{"compound": "vacuum-separated Hf₀.₅Zr₀.₅O₂ (101) slab containing 6 cation planes and constructed from the tetragonal structure (space group P42/nmc)", "system": "indexed on a 3.6 × 3.6 × 5.2 Å cell, Hf and Zr in alternate planes, with 2 H2O taken up on each face, doped with 2 Gd for Hf and 1 O vacancy per 45 Å² cell, dopants in the middle layers", "method": "r2SCAN+rVV10", "remark": "not checked against measurements", "solution energy with chemical potentials set by bixbyite-type Gd₂O₃ and m-HfO₂ [eV per Gd]": -0.311}